Calculated properties

GaAlAs2 (space group P-4m2) with 12.5% of the Al atoms replaced by Mg (1.4×10²¹ cm⁻³), ordered alloy, periodic dopants in charge state q = 0, undoped lattice parameters from r2SCAN / r²SCAN (remark: not checked against measurements) / SOC correction to EV − EF in a rigid-band model of the pristine host at equal hole density 0.094 eV
bare Ru(0001), band of the C-H stretch of CH3 bonded to C (the 3rd highest in wavenumber of 3 such; one mode per cell) at the reacting site after the step Cu(acac)2 → Cu(acac)* + acac*, 1.0 nm² cell / r2SCAN+rVV10 (remark: such values missed their lab check in r2SCAN+rVV10; the product may have lower forms) / harmonic normal-mode frequency 2628 cm⁻¹ / anharmonic vibrational frequency in the Morse approximation 2442 cm⁻¹ / harmonic band position after H → D exchange 1923 cm⁻¹
surface-fluorinated (-111)-oriented monoclinic HfO2 (fluorine areal density 18.3 nm⁻²), C atom (bonded to 2 H, O and C; C-O 1.46 Å, C-C 1.50 Å) of intact adsorbed Si(OEt)4, at a coverage of 0.76/nm² / r2SCAN on r2SCAN+rVV10 geometries (remark: the surface is metastable, as it has a lower form; a bond of the surface opens) / Bader effective charge of carbon in the ground state 0.43 e / Bader charge of C with the core hole (hole charge included) -0.58 e / number of electrons gained by the adsorbate on core-hole formation from Bader analysis, which overestimates the charge transfer 0.06
tetragonal Nb4N3 [I4/mmm], vacancy-assisted gallium migration, on the Nb sublattice, in a pair with one Nb vacancy / optB86b-vdW on r2SCAN geometries (remark: the same calculation in r2SCAN missed its lab check) / Q at fixed vacancy concentration 3.17 eV
La-doped polar orthorhombic ZrO2 (Pca2₁) with La on 6.25% of cation sites and charge-compensating vacancies on 1.56% of O sites, +2% biaxially strained (001) film, disorder represented by a single Zr30La2O63 SQS, concerted polarization flip via Pbcm as the oxygens pass between cations from one side of their plane to the other / r²SCAN (remark: not checked against measurements) / polarization switching barrier 152.1 meV per formula unit / E_reversed − E_initial (dopants fixed in place) 6.9 meV per formula unit / half the switched polarization along c 71.4 μC/cm²
amorphous Ga-Zn oxide (Ga:Zn = 1:2), O atom (neighbours Ga at 1.83 Å (which has 4 O), Ga at 1.89 Å (4 O), Zn at 1.93 Å (4 O)), defect-free, quenched sample 3, 1 eV broadening, energy scale calibrated to ZnO's measured peak / r2SCAN with a full core hole (remark: not checked against measurements; a learned potential made the glass) / maximum cross-section σ_max of the 1st of 3 O K-edge absorption peaks 0.88 Mb / X-ray absorption cross-section σ at the 2nd of 3 O K-edge peaks 1.06 Mb / O K-edge absorption cross section at the 3rd of 3 peaks 0.41 Mb
hydroxylated rutile SnO2(110), with 4.7 terminal OH and 4.7 bridging OH per nm², reaction O-H* + Sn(dmamp)2 → O-Sn(dmamp)* + Hdmamp (first ligand exchange; dmamp = 1-dimethylamino-2-methyl-2-propoxo), 1.29 nm² cell / RPBE//r2SCAN+rVV10 (remark: not checked against measurements; sensitive to the slab's thickness) / adsorption energy of the reactant before it reacts (negative values mean binding) 0.25 eV / reaction energy from separated reactants to separated products -0.06 eV / energy of the separated products relative to the separated reactants, at the best site found -0.29 eV / pre-desorption reaction energy, from separated reactants to adsorbed products 0.89 eV / energy of desorption of the gaseous product -0.96 eV
amorphous In-Ga oxide (In:Ga = 1:1), In atom (bonded to 5 O; to 6 O without the defect; 1.96 Å from the defect) at an O vacancy (charge +2; the missing O was bonded to 3 In and 1 Ga; nearest metals In at 2.0 Å, In at 2.1 Å, Ga at 2.3 Å, In at 2.5 Å and Ga at 3.3 Å) / r²SCAN (remark: not checked against measurements; a learned potential made the glass; without the cell's charged background, about 0.2 eV higher per unit of positive charge; with the core hole its sign may differ) / initial-state In 1s core-level shift (CLS) from the mean In binding energy in the defect-free film 0.31 eV / In 1s binding energy shift without final-state effects, relative to the same atom in the absence of the defect 0.37 eV
zircon-type HfSiO4, aluminum-vacancy pair (AlSi–VO), charge 0, spin 1/2, about Cs symmetry, nucleus: Hf with 7 O at 2.06 to 2.21 Å, 3.05 Å from the atom with the most spin / DD-PBE0 on HSE06 geometries (remark: the isotropic part lacks core polarization) / isotropic hyperfine coupling constant of ¹⁷⁷Hf 10.5 MHz / dipolar ¹⁷⁷Hf hyperfine coupling constant T (A∥ = a_iso + 2T) 4.46 MHz
amorphous gallium zinc oxide with an atomic Ga:Zn ratio of 5:1, Ga atom (bonded to 5 O; 3.32 Å from the defect) at interstitial H (charge -1; as H on metal; nearest metals Ga at 1.5 Å, Ga at 2.5 Å, Ga at 2.8 Å, Ga at 2.9 Å and Ga at 2.9 Å) / HSE06 on r2SCAN geometries (remark: such values missed their lab check; a learned potential made the glass; usually not the lowest form at this charge; includes a lasting rearrangement of the glass) / ⁷¹Ga quadrupole coupling constant (C_Q) -23.9 MHz
wurtzite GaN, lithium-fluorine pair (Li_Ga–F_i), overall spin moment 0 μB when the defect charge is +1, 1 μB when it is 0 / r²SCAN (remark: the same atoms are lower as another defect; the spin is unsure; may be a broken-symmetry spin state; one charge would lose its carrier to a band) / configuration-coordinate difference ΔQ between the q = +1 and q = 0 equilibrium geometries 2.72 amu^½ Å / maximum atomic displacement between charge states +1 and 0 0.45 Å
α-cristobalite SiO2(101) surface with 4.9 single silanol groups per nm², C atom (bonded to 3 H and C; one of 3 alike) of intact adsorbed Y(EtCp)3, at a coverage of 0.61/nm² / r2SCAN+rVV10 / C–H bond length 1.09 Å / C–C bond length 1.53 Å / perpendicular height above the outermost heavy atom of the adsorbate-free substrate 6.9 Å
the reaction CH3C(CH2)NC(CH2)NCH(CH2)CH2* → CH2CH(CH2)NC(CH2)NC(CH2)CH2* + H* on Ni/Si-terminated NiSi(010) (axes b < a < c) / rev-vdW-DF2 (remark: this method missed its lab check) / transition-state energy relative to the adsorbed reactant 0.68 eV
a shorted capacitor of wurtzite Al0.67Sc0.33N (0001) between Mo(110) electrodes, 8 cation planes thick, ordered alloy with zigzag chains of the rarer cation, bcc Mo strained to fit the film, single domain, with Si in place of all the outermost cations at its top interface, polarized away from the top interface / PBEsol on r2SCAN+rVV10 geometries (remark: not checked against measurements; an interface reacted) / out-of-plane electric field in the film (negative when opposite to the polarization) 3.0 MV/cm
h-BN [P63/mmc], Al on B's site next to a vacancy of N, at the measured lattice, charge +1 / r²SCAN (remark: such values missed their lab check, which had only other elements) / average change in boron 1s binding energy from its perfect-crystal value for 2 atoms 1.9 Å from the defect center (initial-state approximation) 2.17 eV / average change in boron 1s binding energy from its perfect-crystal value for 2 atoms 2.7 Å from the defect center (initial-state approximation) 0.51 eV / B 1s binding energy shift relative to defect-free bulk in the initial-state approximation (single atom 2.9 Å from the defect centre) 1.39 eV / average change in boron 1s binding energy from its perfect-crystal value for 2 atoms 3.3 Å from the defect center (initial-state approximation) 0.41 eV / B 1s binding energy shift relative to defect-free bulk in the initial-state approximation (single atom 3.4 Å from the defect centre) 1.33 eV
clean InAs(111)B(2×2) slab, reaction P2(g) → P2* (adsorption of a growth species), lateral cell area of 1.92 nm² / rev-vdW-DF2//r2SCAN+rVV10 (remark: not checked against measurements; a bond of the slab itself opens) / Ead (< 0 for a bound adsorbate) -0.58 eV